Simulation summary

Within HSE06, monoclinic HgSrTe₂ [C2/m, monoclinic] is found to have a calculated smallest direct gap of 1.84 eV.
tetragonal Zn₂LiBO₄ [I4̄2m, tetragonal] was studied in HSE06, where its calculated smallest direct gap equals 4.93 eV.
Within HSE06, cubic rubidium hexachloroplatinate [Fm3̄m, cubic] is found to have a calculated smallest direct gap of 3.16 eV.
Within HSE06, orthorhombic NbCuS₃ [Pnma, orthorhombic] is found to have a calculated smallest direct gap of 0.93 eV.
Within r²SCAN, K2InH2(BH4) [P21/m] is found to have a calculated smallest direct gap of 1.49 eV.
Within HSE06, trigonal rubidium hexafluoroplumbate [P3̄m1, trigonal] is found to have a calculated smallest direct gap of 5.67 eV.
Within HSE06, rhombohedral ScSbSe₃ [R3m, rhombohedral] is found to have a calculated smallest direct gap of 1.27 eV.
monoclinic Fe₂KTe₃ [P2₁/m, monoclinic] was studied in HSE06, where its calculated smallest direct gap equals 1.51 eV.
tetragonal CoLaBaO₄ [P4/nmm, tetragonal] was studied in r²SCAN, where its calculated smallest direct gap equals 0.72 eV.
argyrodite Li₆O₅PCl was studied in HSE06, where its calculated smallest direct gap equals 7.29 eV.
Within HSE06, K2PtO2 [Immm] is found to have a calculated smallest direct gap of 3.08 eV, a calculated density of 5.86 g/cm^3 and an energy relative to competing phases of -38 meV per atom.
orthorhombic Cd₂LiCsS₃ [P222₁, orthorhombic] was studied in r²SCAN, where its calculated smallest direct gap equals 2.25 eV.